Calculated properties

Formula & Space group & System & Method & no-phonon line energy for electron trapping by the defect in charge state +1 [eV] & Lattice relaxation energy for electron capture by the +1 charge state [eV] & Mean phonon energy E_ph for capture of an electron by the +1 charge state [meV] & Lower bound on the Huang–Rhys factor S for electron capture in charge state +1 & Classical barrier for nonradiative electron capture in the +1 charge state [eV] & Emission peak energy for radiative electron capture in charge state +1 [eV] \\
\hline
CuAu-ordered GaAlAs2 & P-4m2 & Ru on Al's site, an ordered alloy & hybrid DFT (HSE06) & 1.03 & 0.21 & 24 & 8.7 & 0.80 & 0.82 \\